According to PW6B95-D3(BJ)//ωB97X-D3(BJ), the MoF5···H pre-reaction complex for gas-phase abstraction leading to MoF4 + HF (2S+1 = 3) (remark: not checked against measurements) has an enthalpy relative to the separated reactants at 298 K of 0.6 kJ mol⁻¹.

According to ωB97M-V//ωB97X-D3(BJ), the product complex of the gas-phase silylation Ru(C2H5)Cp(CO)2 + SiH4 → Ru(C2H5)(SiH3)(CO)2 + CpH (multiplicity: singlet) (remark: not checked against measurements) has an enthalpy relative to the separated reactants at 298 K of 48.6 kJ mol⁻¹.

According to ωB97M-V//ωB97X-D3(BJ), the product complex for MoOF4 + SiCl(OSiH3)3 → MoOClF3 + SiF(OSiH3)3 in the gas phase (singlet; second reactant: a molecular model of a chloride; surface modeled: silica) (remark: not checked against measurements) has an enthalpy relative to the separated reactants at 298 K of -79.0 kJ mol⁻¹.

At the ωB97M-V//ωB97X-D3(BJ) level, the product complex of the gas-phase ligand exchange SiHCl3 + AlH3 → SiH2Cl2 + AlH2Cl (singlet) (remark: not checked against measurements) shows an enthalpy relative to the separated reactants at 298 K of -101.8 kJ mol⁻¹.

According to PBE0-D3(BJ)//ωB97X-D3(BJ), the reactant complex of the gas-phase abstraction AlH(CH3)2 + OH → AlH(CH2)(CH3) + H2O (doublet) (remark: not checked against measurements) has an enthalpy relative to the separated reactants at 298 K of -218.4 kJ mol⁻¹.

At the ωB97M-V//ωB97X-D3(BJ) level, the pre-reaction adduct for gas-phase formation of HfHI3 and SiI(NH2)3 from HfI4 and SiH(NH2)3 (singlet; second reactant: a molecular model of a hydride on nitride; surface modeled: silicon nitride) (remark: not checked against measurements) shows an enthalpy relative to the separated reactants at 298 K of -94.4 kJ mol⁻¹.

At the ωB97M-V//ωB97X-D3(BJ) level, an intermediate of the gas-phase reaction HfCl4 + SiH3OSiOSiH3 → Hf(SiCl(OSiH3)2)Cl3 (singlet, with both the old and the new bonds; second reactant: a molecular model of a twofold Si, which is a silylene; surface modeled: silica) (remark: not checked against measurements) shows an enthalpy relative to the separated reactants at 298 K of -105.5 kJ mol⁻¹.

According to r2SCAN-D4//ωB97X-D3(BJ), the product complex (PC) for MoF6 + N2H4 → Mo(NH2NH)F5 + HF (protolysis, gas phase) (multiplicity: singlet) (remark: not checked against measurements) has an enthalpy relative to the separated reactants at 298 K of -66.3 kJ mol⁻¹.

According to ωB97M-V//ωB97X-D3(BJ), the pre-reaction complex of the gas-phase insertion SiH2I2 + SiH2 → SiH2ISiH2I (multiplicity: singlet) (remark: not checked against measurements) has an enthalpy relative to the separated reactants at 298 K of -70.6 kJ mol⁻¹.

At the r2SCAN-D4//ωB97X-D3(BJ) level, the product complex of the gas-phase protolysis Ti(N(CH3)2)4 + HCl → Ti(N(CH3)2)3Cl + HN(CH3)2 (multiplicity: singlet) (remark: not checked against measurements) shows an enthalpy relative to the separated reactants at 298 K of -138.3 kJ mol⁻¹.

At the PBE0-D3(BJ)//ωB97X-D3(BJ) level, the reactant complex of the gas-phase reaction C6H5NH2 + Si(NH2)(OSiH3)3 → NH3 + Si(OSiH3)3(NHC6H5) (singlet; second reactant: a molecular model of an amino group on oxide; surface modeled: silicon oxynitride) (remark: not checked against measurements) shows an enthalpy relative to the separated reactants at 298 K of -29.1 kJ mol⁻¹.

According to r2SCAN-D4//ωB97X-D3(BJ), an intermediate of the gas-phase addition MoO2Br2 + HCHO → Mo(HCOO)(OH)Br2 (singlet, whose only reacting bonds are the old H-C and the new C-O) (remark: not checked against measurements) has an enthalpy relative to the separated reactants at 298 K of -12.7 kJ mol⁻¹.